Task: estimate the BEEF-vdW result for monoclinic Al3P2As (#12) (Immm atomic arrangement).
Answer: density of states within about 0.4 eV of the Fermi level 0.316 states/eV per atom

Q: What does LDA give for rhombohedral Sn3In2S3Te3 (#160)?
A: The density of states within about 0.4 eV of the Fermi level is 0.279 states/eV per atom.

Task: estimate the GAM result for Mg2ScNi9 (R-3m).
Answer: density of states within about 0.4 eV of the Fermi level 1.029 states/eV per atom, spin polarisation near the Fermi level -40.59 % and largest spin moment on one atom 0.372 μB

Q: What does TM give for WCr2PtC (P4/mmm)?
A: The density of states within about 0.4 eV of the Fermi level is 0.797 states/eV per atom and the largest spin moment on one atom is 1.315 μB.